DFT results

According to r²SCAN, SrCu4Si (Cmmm) has a real part of the dielectric constant at a wavelength of 633 nm of -7.3 and an ε$_2$ at 633 nm of 9.8.
According to r²SCAN, Ru$_4$ScZr$_3$ (Pmmm) has a real part of the dielectric constant at a wavelength of 633 nm of 3.6 and an ε$_2$ at 633 nm of 23.
At the r²SCAN level, CuRh$_2$Ti$_3$ (P4/mmm) shows a real part of the dielectric constant at a wavelength of 633 nm of -2.0 and an ε$_2$ at 633 nm of 14.
At the r²SCAN+rVV10 level, IrSb$_2$Sr (Cmcm) shows a real part of the dielectric constant at a wavelength of 633 nm of 1.3 and an ε$_2$ at 633 nm of 13.
According to r²SCAN, La2Ni4AuGe3 (P-4m2) has a real part of the dielectric constant at a wavelength of 633 nm of -5.0 and an ε$_2$ at 633 nm of 18.
At the r²SCAN level, La2Cu (Cmcm) shows a real part of the dielectric constant at a wavelength of 633 nm of -13 and an ε$_2$ at 633 nm of 21.
At the r²SCAN level, IrLaRuSi$_2$ (I-4m2) shows a real part of the dielectric constant at a wavelength of 633 nm of 5.9 and an ε$_2$ at 633 nm of 15.
At the r²SCAN level, Ca2Pt4GaSi3 (P-4m2) shows a real part of the dielectric constant at a wavelength of 633 nm of -10 and an ε$_2$ at 633 nm of 13.
At the r²SCAN level, Co$_3$Ir (Imm2) shows a real part of the dielectric constant at a wavelength of 633 nm of -9.6 and an ε$_2$ at 633 nm of 38.
At the r²SCAN level, AlCu$_2$Y (P6$_3$/mmc) shows a real part of the dielectric constant at a wavelength of 633 nm of -3.4 and an ε$_2$ at 633 nm of 16.
According to r²SCAN, YSc3Pt2 (Pmc21) has a real part of the dielectric constant at a wavelength of 633 nm of -0.42 and an ε$_2$ at 633 nm of 18.
According to r²SCAN, platinum (I4/mmm) has a real part of the dielectric constant at a wavelength of 633 nm of -27 and an ε$_2$ at 633 nm of 16.